When Sc5Se4 [I4/m] is calculated with r2SCAN meta-GGA, the 3d-projected electron count per Sc site in the occupied bands is 2.0, the occupied Sc 3d band center relative to the Fermi level is -2.28 eV, the 4p-projected electron count per Se site in the occupied bands is 4.7 and the occupied Se 4p band center relative to the Fermi level is -4.84 eV.
When ThAu2Hg [Fm-3m] is calculated with r2SCAN meta-GGA, the 6d-projected electron count per Th site in the occupied bands is 3.2, the occupied Th 6d band center relative to the Fermi level is -2.97 eV, the 5f-projected electron count per Th site in the occupied bands is 0.6, the occupied Th 5f band center relative to the Fermi level is -2.50 eV, the 5d-projected electron count per Au site in the occupied bands is 9.5 and the occupied Au 5d band center relative to the Fermi level is -4.85 eV.
We ran r2SCAN+rVV10 on Hg3GeO2F6 [P-3m1] and found that its 5d-projected electron count per Hg site in the occupied bands is 9.8, its occupied Hg 5d band center relative to the valence band maximum is -4.30 eV, its 4s-projected electron count per Ge site in the occupied bands is 0.5, its occupied Ge 4s band center relative to the valence band maximum is -7.86 eV, its 4p-projected electron count per Ge site in the occupied bands is 0.7 and its occupied Ge 4p band center relative to the valence band maximum is -4.72 eV.
We ran r2SCAN meta-GGA on BiScMoO6 [P-31c] and found that its 4d-projected electron count per Mo site in the occupied bands is 3.3, its occupied Mo 4d band center relative to the valence band maximum is -5.37 eV, its 2p-projected electron count per O site in the occupied bands is 4.9 and its occupied O 2p band center relative to the valence band maximum is -3.40 eV.
We ran r2SCAN+rVV10 on Bi3TeSe3 [P21/m] and found that its 6s-projected electron count per Bi site in the occupied bands is 2.0, its occupied Bi 6s band center relative to the Fermi level is -11.36 eV, its 6p-projected electron count per Bi site in the occupied bands is 2.5, its 5s-projected electron count per Te site in the occupied bands is 1.9, its occupied Te 5s band center relative to the Fermi level is -11.86 eV and its 5p-projected electron count per Te site in the occupied bands is 4.3.
We ran r2SCAN+U+rVV10 on alpha-MnC2O4·2H2O and found that its 3d-projected electron count per Mn site in the occupied bands is 5.2, its occupied Mn 3d band center relative to the valence band maximum is -2.06 eV, its 1s-projected electron count per H site in the occupied bands is 0.4, its occupied H 1s band center relative to the valence band maximum is -8.18 eV, its 2p-projected electron count per C site in the occupied bands is 1.9 and its occupied C 2p band center relative to the valence band maximum is -7.55 eV.
We ran r2SCAN meta-GGA on layered perovskite Sr2RuO4 [I4/mmm] and found that its 4d-projected electron count per Ru site in the occupied bands is 5.9, its occupied Ru 4d band center relative to the Fermi level is -4.03 eV, its 2p-projected electron count per O site in the occupied bands is 5.1 and its occupied O 2p band center relative to the Fermi level is -3.86 eV.
When Pd8Te2Se [C2/m] is calculated with r2SCAN meta-GGA, the 4p-projected electron count per Se site in the occupied bands is 4.3 and the occupied Se 4p band center relative to the Fermi level is -4.95 eV.